Calculated properties

Ta4N5 [I4/m], (0 0 1) surface, t_film = 8.5 Å by PBE -> electronic density of states near the Fermi level (within about 0.2 eV) 0.359 states/eV per atom
ordered In0.5Ga0.5Se [P6_3mc], free-standing 2D crystal, 1 layer thick by HSE06@PBE (remark: doubtful) -> conduction band minimum below the vacuum level 4.15 eV